Crystal & Space group & Case & Method & Remark & Result \\
\hline
monoclinic InGaZnO$_4$ & #10 & W$_{In}$ center, cation-ordered structure, lowest-energy configuration for each charge state & DFT-HSE06 & the supercell may bias an open shell's anisotropy; not checked against measurements & gradient of formation energy against tensile biaxial strain, (001) plane, charge +2, p-type limit (E$_F$ at VBM) 198 meV/%; formation energy change per unit tensile strain under [100] uniaxial stress, q = +2, E$_F$ at the valence band maximum 41 meV/% \\
rutile SnO$_2$ & - & Ti$_{Sn}$ center, most stable configuration of each charge state & DFT-HSE06 & the supercell may bias an open shell's anisotropy; not checked against measurements & gradient of formation energy against tensile biaxial strain, (001) plane, charge +1, p-type limit (E$_F$ at VBM) 42 meV/%; formation energy change per unit tensile strain under [100] uniaxial stress, q = +1, E$_F$ at the valence band maximum 9 meV/% \\
HfZrO4 & Pc & W on Hf's site, an ordered alloy, in its lowest form at each charge & DFT-r2SCAN & the supercell may bias an open shell's anisotropy; not checked against measurements & strain derivative of the formation energy in charge state 0 under tensile biaxial strain in the (001) plane 44 meV/%; dE_f/dε (uniaxial stress ∥ [100], tensile ε > 0, q = 0) 20 meV/% \\
hafnon (HfSiO$_4$) & - & Si$_{Hf}$ center, most stable configuration of each charge state & DFT-r2SCAN & the supercell may bias an open shell's anisotropy; not checked against measurements & gradient of formation energy against tensile biaxial strain, (001) plane, charge -1, p-type limit (E$_F$ at VBM) -11 meV/%; minimum ∂E$_{form}$/∂ε over orientations, uniaxial tension along [100] with lateral relaxation, charge state -1, Fermi level at E$_v$ -32 meV/%; strain coefficient of the formation energy (tension positive) for uniaxial loading along [100] with free lateral relaxation, most positive over orientations, charge -1, Fermi level at E$_V$ 22 meV/% \\
argutite (GeO$_2$) & - & Vac$_{Ge}$-Vac$_{O}$ pair, most stable configuration of each charge state & DFT-HSE06 & the supercell may bias an open shell's anisotropy; not checked against measurements & gradient of formation energy against tensile biaxial strain, (001) plane, charge -1, p-type limit (E$_F$ at VBM) -193 meV/%; minimum ∂E$_{form}$/∂ε over orientations, uniaxial tension along [100] with lateral relaxation, charge state -1, Fermi level at E$_v$ -62 meV/%; strain coefficient of the formation energy (tension positive) for uniaxial loading along [100] with free lateral relaxation, most positive over orientations, charge -1, Fermi level at E$_V$ -44 meV/% \\
bixbyite In2O3 & Ia-3 & Al on In's site next to N on O's site, in its lowest form at each charge & DFT-r2SCAN & the supercell may bias an open shell's anisotropy; not checked against measurements & biaxial strain coefficient of the defect formation energy ((001) plane, tensile positive), lowest value over all orientations, charge state +2, Fermi energy at the valence-band edge -37 meV/%; largest (most positive) strain derivative of the formation energy among defect orientations, (001) biaxial tension, charge state +2, Fermi level at the valence band maximum 128 meV/%; minimum ∂E$_{form}$/∂ε over orientations, uniaxial tension along [110] with lateral relaxation, charge state +2, Fermi level at E$_v$ -58 meV/%; strain coefficient of the formation energy (tension positive) for uniaxial loading along [110] with free lateral relaxation, most positive over orientations, charge +2, Fermi level at E$_V$ 64 meV/% \\
α-Al$_2$O$_3$ & #167 & Vac$_{Al}$-H$_{i}$ pair, most stable configuration of each charge state & DD-r2SCAN & the supercell may bias an open shell's anisotropy; not checked against measurements & gradient of formation energy against tensile biaxial strain, (001) plane, charge -1, p-type limit (E$_F$ at VBM) -140 meV/%; minimum ∂E$_{form}$/∂ε over orientations, uniaxial tension along [100] with lateral relaxation, charge state -1, Fermi level at E$_v$ -55 meV/%; strain coefficient of the formation energy (tension positive) for uniaxial loading along [100] with free lateral relaxation, most positive over orientations, charge -1, Fermi level at E$_V$ -41 meV/% \\
monoclinic HfO$_2$ & - & Co$_{Hf}$ center, most stable configuration of each charge state & DD-r2SCAN & the supercell may bias an open shell's anisotropy; not checked against measurements & gradient of formation energy against tensile biaxial strain, (001) plane, charge -2, p-type limit (E$_F$ at VBM) -60 meV/%; formation energy change per unit tensile strain under [100] uniaxial stress, q = -2, E$_F$ at the valence band maximum -101 meV/% \\
monoclinic Ga$_2$O$_3$ & - & Zn$_{Ga}$ center, most stable configuration of each charge state & DD-r2SCAN & the supercell may bias an open shell's anisotropy; not checked against measurements & gradient of formation energy against tensile biaxial strain, (001) plane, charge +1, p-type limit (E$_F$ at VBM) -139 meV/%; formation energy change per unit tensile strain under [100] uniaxial stress, q = +1, E$_F$ at the valence band maximum -81 meV/% \\
ZrSiO4 & I41/amd & La on Zr's site, in its lowest form at each charge & DFT-HSE06 & the supercell may bias an open shell's anisotropy; not checked against measurements & strain derivative of the formation energy in charge state 0 under tensile biaxial strain in the (001) plane -291 meV/%; lowest slope of formation energy vs. tensile strain among defect orientations, uniaxial stress along [100], charge 0 -153 meV/%; highest slope of formation energy vs. tensile strain among defect orientations, uniaxial stress along [100], charge 0 -125 meV/% \\
hexagonal La$_2$O$_3$ & #164 & Y$_{La}$ center, most stable configuration of each charge state & HSEsol & the supercell may bias an open shell's anisotropy; not checked against measurements & gradient of formation energy against tensile biaxial strain, (001) plane, charge -1, p-type limit (E$_F$ at VBM) 16 meV/%; minimum ∂E$_{form}$/∂ε over orientations, uniaxial tension along [100] with lateral relaxation, charge state -1, Fermi level at E$_v$ -5 meV/%; strain coefficient of the formation energy (tension positive) for uniaxial loading along [100] with free lateral relaxation, most positive over orientations, charge -1, Fermi level at E$_V$ 7 meV/% \\
low quartz (SiO$_2$) & - & Se$_{O}$ center, most stable configuration of each charge state & DD-r2SCAN & the supercell may bias an open shell's anisotropy; not checked against measurements & gradient of formation energy against tensile biaxial strain, (001) plane, charge +1, p-type limit (E$_F$ at VBM) -86 meV/%; minimum ∂E$_{form}$/∂ε over orientations, uniaxial tension along [100] with lateral relaxation, charge state +1, Fermi level at E$_v$ -74 meV/%; strain coefficient of the formation energy (tension positive) for uniaxial loading along [100] with free lateral relaxation, most positive over orientations, charge +1, Fermi level at E$_V$ -17 meV/% \\
monoclinic ZrO$_2$ & - & Al$_{Zr}$-Vac$_{O}$ pair, most stable configuration of each charge state & DD-r2SCAN & the supercell may bias an open shell's anisotropy; a doubtful electronic state; not checked against measurements & strain derivative of the formation energy in charge state 0 under tensile biaxial strain in the (001) plane 119 meV/%; dE_f/dε (uniaxial stress ∥ [100], tensile ε > 0, q = 0) 2 meV/% \\
C-type Y$_2$O$_3$ & - & Al$_{Y}$ center, most stable configuration of each charge state & DFT-r2SCAN & the supercell may bias an open shell's anisotropy; unreliable, as a carrier is only weakly bound; not checked against measurements & biaxial strain coefficient of the defect formation energy ((001) plane, tensile positive), lowest value over all orientations, charge state -1, Fermi energy at the valence-band edge 73 meV/%; largest (most positive) strain derivative of the formation energy among defect orientations, (001) biaxial tension, charge state -1, Fermi level at the valence band maximum 103 meV/%; minimum ∂E$_{form}$/∂ε over orientations, uniaxial tension along [110] with lateral relaxation, charge state -1, Fermi level at E$_v$ -1 meV/%; strain coefficient of the formation energy (tension positive) for uniaxial loading along [110] with free lateral relaxation, most positive over orientations, charge -1, Fermi level at E$_V$ 59 meV/% \\
beta-Si$_3$N$_4$ & - & Y$_{Si}$ center, most stable configuration of each charge state & DD-r2SCAN & the supercell may bias an open shell's anisotropy; not checked against measurements & strain derivative of the formation energy in charge state 0 under tensile biaxial strain in the (001) plane -440 meV/%; lowest slope of formation energy vs. tensile strain among defect orientations, uniaxial stress along [100], charge 0 -215 meV/%; highest slope of formation energy vs. tensile strain among defect orientations, uniaxial stress along [100], charge 0 -61 meV/% \\
sinoite (Si$_2$N$_2$O) & - & Vac$_{O}$-Vac$_{O}$ pair, most stable configuration of each charge state & DFT-HSE06 & the supercell may bias an open shell's anisotropy; not checked against measurements & gradient of formation energy against tensile biaxial strain, (001) plane, charge -1, p-type limit (E$_F$ at VBM) 410 meV/%; formation energy change per unit tensile strain under [100] uniaxial stress, q = -1, E$_F$ at the valence band maximum 299 meV/% \\
MgO & - & Cu$_{Mg}$ center, most stable configuration of each charge state & DFT-r2SCAN & the supercell may bias an open shell's anisotropy; not checked against measurements & lowest (most negative or least positive) strain derivative of the formation energy among defect orientations, (001) biaxial tension, q = 0 -56 meV/%; upper bound over defect orientations of the formation energy change per unit tensile biaxial strain in the (001) plane, defect charge 0 20 meV/%; lowest slope of formation energy vs. tensile strain among defect orientations, uniaxial stress along [110], charge 0 -26 meV/%; highest slope of formation energy vs. tensile strain among defect orientations, uniaxial stress along [110], charge 0 9 meV/% \\
diamond cubic Si & Fd-3m & Te on Si's site next to interstitial F, in its lowest form at each charge & DD-r2SCAN & unreliable, as a carrier is only weakly bound & strain derivative of the formation energy in charge state 0 under tensile biaxial strain in the (001) plane -158 meV/%; lowest slope of formation energy vs. tensile strain among defect orientations, uniaxial stress along [110], charge 0 -88 meV/%; highest slope of formation energy vs. tensile strain among defect orientations, uniaxial stress along [110], charge 0 -60 meV/% \\